{"formula": "bare Si(001)-2×1 in a supercell containing four dimers", "case": "reaction SiH4(g) → SiH3* + H* (dissociative adsorption) at the two atoms of one dimer (bare Si and bare Si), 1.18 nm² surface cell", "xc": "HSE06-D3(BJ)//r²SCAN+rVV10", "remark": "not checked against measurements", "binding energy before reaction (negative if bound) [eV]": -0.49, "overall reaction energy, from the separated reactants to the product [eV]": -2.28}
{"formula": "otherwise H-covered 4H-SiC(0001)", "case": "reaction SiCl3CH3(g) → SiCl2CH3* + Cl* (dissociative adsorption) at two neighbouring top atoms (bare Si and bare Si), 0.98 nm² cell", "xc": "r²SCAN+rVV10", "remark": "not checked against measurements; a structure isn't fully relaxed; its electronic state is in doubt", "binding energy before reaction (negative if bound) [eV]": -0.32}
{"formula": "α-cristobalite SiO2(101) with 4.9 single silanols per nm²", "case": "reaction O-H* + HfBr4 → O-HfBr3* + HBr (first ligand exchange), 1.63 nm² cell", "xc": "HSE06-D3(BJ)//r²SCAN+rVV10", "remark": "not checked against measurements", "binding energy before reaction (negative if bound) [eV]": -1.22, "ΔE_rxn from the separated reactants to the separated products [eV]": -0.68, "best-site reaction energy including product desorption, from separated reactants to separated products (best of the sites found) [eV]": -0.74, "product-complex energy relative to the separated reactants (products adsorbed, not yet desorbed) [eV]": -0.97, "energy required to desorb the gaseous product [eV]": 0.29}
{"formula": "NiCl₂ (10-14) surface", "case": "ligand transfer Cl* + Al(CH3)3 → CH3* + AlCl(CH3)2, which hands CH3 to a top Ni atom (originally bonded to 5 Cl), 1.44 nm² surface cell", "xc": "rev-vdW-DF2//r²SCAN+rVV10", "remark": "not checked against measurements", "initial-state adsorption energy E_ads (negative values indicate binding) [eV]": -1.01, "E_rxn for the most stable form of the surface found, isolated reactants to isolated products [eV]": 0.30}
{"formula": "bare β-Si3N4(10-10)", "case": "etch step PF3(g) → F (on 1 Si) + PF2 (on 1 N), with the surface's N-Si and N-Si parted (PF3 breaking its P-F bond), 1.32 nm² cell", "xc": "HSE06-D3(BJ)//r²SCAN+rVV10", "remark": "not checked against measurements", "binding energy of the reactant to the surface (negative if bound) [eV]": -0.92, "energy of the product state with respect to the non-interacting reactants [eV]": -4.26}
{"formula": "GaN(10-10) clean surface", "case": "reaction SiH4(g) → SiH3* + H* (dissociative adsorption; SiH3 goes to the N atom and H to the Ga atom) at two bonded surface atoms (bare Ga and bare N), 1.32 nm² surface cell", "xc": "HSE06-D3(BJ)//r²SCAN+rVV10", "remark": "not checked against measurements", "binding energy before reaction (negative if bound) [eV]": -0.57, "overall reaction energy, from the separated reactants to the product [eV]": -2.66}
{"formula": "YF3(010)", "case": "ligand transfer F* + SiHCl(CH3)2 → Cl* + SiHF(CH3)2, which hands Cl to a top Y atom (originally bonded to 8 F), 1.66 nm² cell", "xc": "HSE06-D3(BJ)//r²SCAN+rVV10", "remark": "not checked against measurements", "initial-state adsorption energy E_ads (negative values indicate binding) [eV]": -0.65, "ΔE_rxn (separated reactants → separated products) [eV]": -0.30, "final-state energy before desorption, relative to the separated reactants [eV]": -1.03, "E_des(product) [eV]": 0.74}
{"formula": "clean Si(001)-2×1, with its top three layers of Ge", "case": "reaction PH3(g) → PH2* + H* (dissociative adsorption) at the two atoms of one dimer (bare Ge and bare Ge), 2.36 nm² cell", "xc": "HSE06-D3(BJ)//r²SCAN+rVV10", "remark": "not checked against measurements", "binding energy before reaction (negative if bound) [eV]": -1.18, "overall reaction energy, from the separated reactants to the product [eV]": -1.60}